Calculated properties

crystal; symmetry; method; result
Co2WAl2; I4/mmm; r2SCAN meta-GGA; magnetic moment per atom 0.78 Bohr magnetons per atom
TiSn; I4/mmm; DFT (PBEsol); mean atomic volume 21.1 Å3/atom